Calculated properties

* HfF4 (amorphous), ligand transfer F* + Zn(CH3)2 → CH3* + ZnF(CH3), which hands CH3 to a top Hf atom (originally bonded to 6 F), 1.39 nm² cell: transition-state theory on ωB97M-V//r2SCAN+rVV10 (remark: r2SCAN+rVV10 missed its lab check on barriers; one site of one small amorphous model; the products lie above the transition state) log10 of the rate in s⁻¹ at which a free site reacts over the barrier with the gas at 1 Torr, 250 °C 4.0, log10 of the rate in s⁻¹ at which a free site reacts over the barrier with the gas at 1 Torr, 350 °C 3.5, log10(k/s⁻¹) from the start of the reaction path at 150 °C 11.7, log10(k/s⁻¹) from the start of the reaction path at 250 °C 11.8, log10(k/s⁻¹) from the start of the reaction path at 350 °C 11.9
* α-cristobalite SiO2(101) surface with 4.9 single silanol groups/nm², reaction O-BBr2* + H2O → O-BBr(OH)* + HBr (co-reactant's ligand exchange; following O-H* + BBr3 → O-BBr2* + HBr; the grafted B is bonded to one O of the surface), 1.63 nm² cell: transition-state theory on HSE06-D3(BJ)//r2SCAN+rVV10 with a CCSD(T) cluster correction (remark: r2SCAN+rVV10 missed its lab check on barriers) decadic logarithm of the rate of passage over the barrier (s⁻¹ per empty site) starting from gas at 1 Torr and 300 °C 4.7, decadic logarithm of the rate of passage over the barrier (s⁻¹ per empty site) starting from gas at 1 Torr and 400 °C 4.1, log10(k_f/s⁻¹) at 100 °C starting from the adsorbed pre-reaction complex 5.6, log10(k_f/s⁻¹) at 200 °C starting from the adsorbed pre-reaction complex 7.1, log10(k_f/s⁻¹) at 300 °C starting from the adsorbed pre-reaction complex 8.1, log10(k_f/s⁻¹) at 400 °C starting from the adsorbed pre-reaction complex 8.8
* Ge(100)-p(2×2) with tilted dimers and no adsorbates, reaction H2O → OH* + H* (dissociative adsorption), 1.28 nm² cell: transition-state theory on HSE06-D3(BJ)//r2SCAN+rVV10 (remark: r2SCAN+rVV10 missed its lab check on barriers) decadic logarithm of the rate per available site in 1/s, from the gas phase over the barrier, at 1 Torr and 100 °C -2.1, decadic logarithm of the rate per available site in 1/s, from the gas phase over the barrier, at 1 Torr and 200 °C -1.3, decadic logarithm of the rate per available site in 1/s, from the gas phase over the barrier, at 1 Torr and 300 °C -0.7, decadic logarithm of the rate per available site in 1/s, from the gas phase over the barrier, at 1 Torr and 400 °C -0.3, lg(k/s⁻¹), adsorbed state → TS, at 100 °C 1.3, lg(k/s⁻¹), adsorbed state → TS, at 200 °C 3.5
* H/Si(111) at a coverage of one H on every top-layer Si atom, etch step (*Si)GeBr3 + HBr(g) → *SiH + GeBr4(g) (HBr breaking the last Ge-Si back bond), 1.15 nm² cell: transition-state theory on HSE06-D3(BJ)//r2SCAN+rVV10 with a ωB97M-V cluster correction (remark: r2SCAN+rVV10 missed its lab check on barriers) log base 10 of the number of barrier crossings per second per open site from the gas at 25 °C and 1 Torr -36.2, log base 10 of the number of barrier crossings per second per open site from the gas at 250 °C and 1 Torr -19.4, log base 10 of the number of barrier crossings per second per open site from the gas at 600 °C and 1 Torr -10.3, log₁₀[k(25 °C)/s⁻¹] for reaction from the adsorbed complex -30.8, log₁₀[k(250 °C)/s⁻¹] for reaction from the adsorbed complex -12.4, log₁₀[k(600 °C)/s⁻¹] for reaction from the adsorbed complex -2.6
* amorphous Al2O3 with 7.2 × 10¹⁴ F atoms/cm², etch step HCl(g) → Cl (on 1 Al) + H (on 1 O), with the surface's O-Al and O-Al parted (HCl splitting its H-Cl bond, starting over Al and O), 1.11 nm² cell: transition-state theory on RPBE//r2SCAN+rVV10 (remark: not checked against measurements; a lower path may exist; a surface atom is also pulled from its site; one patch of a glass that a learned potential made; the surface is metastable, as it has a lower form) log base 10 of the number of barrier crossings per second per open site from the gas at 250 °C and 1 Torr 0.7, log base 10 of the number of barrier crossings per second per open site from the gas at 600 °C and 1 Torr 1.5, log₁₀[k(25 °C)/s⁻¹] for reaction from the adsorbed complex 5.6, log₁₀[k(250 °C)/s⁻¹] for reaction from the adsorbed complex 8.8
* amorphous Si3N4 surface terminated with 4.3 NH2 and 4.3 NH per nm², etch step (*N)2(*NH)SiF + H2O(g) → (*N)2SiF(OH)···*NH2 (H2O adding across the Si-N back bond (to *NH)), at the Si that starts bonded to F at 1.61, N at 1.70, N at 1.78 and N at 1.82 Å, 1.16 nm² cell: transition-state theory on r2SCAN+rVV10 (remark: this method missed its lab check on barriers; its edge-sharing tetrahedra may be unusually reactive; one patch of a glass that a learned potential made; one site of one small amorphous model; the surface is metastable, as it has a lower form) log base 10 of the number of barrier crossings per second per open site from the gas at 250 °C and 1 Torr -13.0, log base 10 of the number of barrier crossings per second per open site from the gas at 600 °C and 1 Torr -7.0, log₁₀[k(25 °C)/s⁻¹] for reaction from the adsorbed complex -24.0, log₁₀[k(250 °C)/s⁻¹] for reaction from the adsorbed complex -8.4, log₁₀[k(600 °C)/s⁻¹] for reaction from the adsorbed complex -0.1
* ZnF2(110), ligand transfer F* + SOCl2 → Cl* + SOFCl, which hands Cl to a top Zn atom (originally bonded to 5 F), 1.65 nm² cell: transition-state theory on ωB97M-V//r2SCAN+rVV10 (remark: r2SCAN+rVV10 missed its lab check on barriers; a lower path may exist) log10 of the rate in s⁻¹ at which a free site reacts over the barrier with the gas at 1 Torr, 150 °C 1.5, log10 of the rate in s⁻¹ at which a free site reacts over the barrier with the gas at 1 Torr, 250 °C 1.4, log10 of the rate in s⁻¹ at which a free site reacts over the barrier with the gas at 1 Torr, 350 °C 1.3, log10 of the rate coefficient in s⁻¹ for crossing the activation barrier from the adsorbed state, 150 °C 3.0, log10 of the rate coefficient in s⁻¹ for crossing the activation barrier from the adsorbed state, 250 °C 5.0, log10 of the rate coefficient in s⁻¹ for crossing the activation barrier from the adsorbed state, 350 °C 6.3
* (100) ScF3 at the fivefold site, ligand transfer F* + SiCl3(CH3) → Cl* + SiFCl2(CH3), which hands Cl to a top Sc atom (originally bonded to 5 F), 1.62 nm² cell: transition-state theory on rev-vdW-DF2//r2SCAN+rVV10 (remark: r2SCAN+rVV10 missed its lab check on barriers; the barrier may be largely the molecule's release from another site) log10 of the rate in s⁻¹ at which a free site reacts over the barrier with the gas at 1 Torr, 150 °C 2.8, log10 of the rate in s⁻¹ at which a free site reacts over the barrier with the gas at 1 Torr, 250 °C 2.3, log10 of the rate in s⁻¹ at which a free site reacts over the barrier with the gas at 1 Torr, 350 °C 2.0, log10 of the rate coefficient in s⁻¹ for crossing the activation barrier from the adsorbed state, 150 °C 7.9, log10 of the rate coefficient in s⁻¹ for crossing the activation barrier from the adsorbed state, 250 °C 8.7, log10 of the rate coefficient in s⁻¹ for crossing the activation barrier from the adsorbed state, 350 °C 9.2